- orthorhombic Sc₂InF₇ (Cmmm), neutral vacancy on the F sublattice (site 1 of 3), 30-atom cell: r2SCAN computed widest band gap in the vicinity of the Fermi level 2.891 eV, computed energy of the lowest unoccupied state relative to the highest occupied state 0.742 eV
- tetragonal Sc₄Ru₃Fe (I4/mmm), (100) slab, 11.2 Å film: HSE06 WF 3.89 eV
- monoclinic MoNiB₂ (P2₁/m): HSE06 density of states within about 0.2 eV of the Fermi energy 0.195 states/eV per atom
- monoclinic Na₅AuCl₄ (C2/m): r2SCAN ΔH_f -1.69 eV per atom